Crystal & Space group & Theory & Result & experiment \\
\hline
Sc$_2$BiAlO$_6$ & No. 148 & PBE & mass density 5.531 g/cm³; nearest-neighbor distance averaged over all atoms 2.024 Å; a 5.589 Å; unit-cell edge length c 14.05 Å; mean bond length at the Sc site for 6-fold coordination 2.161 Å & - \\
ordered PbTe$_{0.25}$Se$_{0.75}$ & No. 221 & PBE & mass density 7.855 g/cm³; nearest-neighbor distance averaged over all atoms 3.159 Å; a 6.319 Å; mean bond length at the Se site for 6-fold coordination 3.159 Å; mean bond length at the Te site for 6-fold coordination 3.159 Å & - \\
Li3AgH4F8 & R-3m & PBEsol & mass density 2.989 g/cm³; nearest-neighbor distance averaged over all atoms 1.392 Å; a 6.434 Å; unit-cell edge length c 13.23 Å; mean bond length at the Ag site for 6-fold coordination 2.366 Å; mean bond length at the Li site for 6-fold coordination 2.086 Å & - \\
Pt$_3$Rh & No. 221 & PBEsol & mass density 19.52 g/cm³; nearest-neighbor distance averaged over all atoms 2.745 Å; mean bond length at the Rh site for 12-fold coordination 2.745 Å; mean bond length at the Pt site for 12-fold coordination 2.745 Å & - \\
Ag$_3$AuIn$_4$N$_4$I$_4$ & No. 5 & PBE & mass density 6.370 g/cm³; nearest-neighbor distance averaged over all atoms 2.334 Å; a 7.773 Å; unit-cell edge length b 12.99 Å; unit-cell edge length c 7.967 Å; conventional-cell β 90.20 degrees & - \\
ScHfZr$_2$N & No. 36 & PBEsol & mass density 7.573 g/cm³; nearest-neighbor distance averaged over all atoms 2.356 Å; a 3.195 Å; unit-cell edge length b 12.11 Å; unit-cell edge length c 9.522 Å; mean bond length at the Zr site for 2-fold coordination 2.296 Å & - \\
YLuV$_2$O$_8$ & No. 82 & PBE & mass density 5.742 g/cm³; nearest-neighbor distance averaged over all atoms 1.841 Å; a 5.045 Å; unit-cell edge length c 11.22 Å; mean bond length at the Y site for 8-fold coordination 2.377 Å; mean bond length at the Lu site for 8-fold coordination 2.356 Å & - \\
LaSi$_2$ & No. 70 & LDA & mass density 5.219 g/cm³; nearest-neighbor distance averaged over all atoms 2.600 Å; mean bond length at the La site for 12-fold coordination 3.183 Å & LaSi2 (I41/amd): density = 5.1 g/cm³ \\